First-principles data

cubic Sr2MgReO6 (Fm-3m, no. 225)
functional: HSEsol
calculated band gap Eg: 0.00 eV

cubic strontium titanium oxide (Pm-3m, no. 221), +2.4% uniaxial strain along [111]
functional: DFT (PBEsol)
calculated band gap Eg: 1.71 eV
experiment: unstrained SrTiO3 (cubic perovskite, Pm-3m): band gap = 3.2 eV